Calculations on RuCo₃Si₈ (C2/m) with DFT-PBE yield a shortest Ru–X distance (X in the first shell) of 2.440 Å and a maximum distance from Ru to its first-shell neighbors of 2.465 Å. With DFT-PBE, we obtain for TiRu2IrO8 (P2/m) a shortest Ru–X distance (X in the first shell) of 1.962 Å and a maximum distance from Ru to its first-shell neighbors of 1.999 Å. With DFT (r2SCAN), we obtain for Ru3IrO8 (C2/m) a shortest Ru–X distance (X in the first shell) of 1.938 Å and a maximum distance from Ru to its first-shell neighbors of 1.995 Å.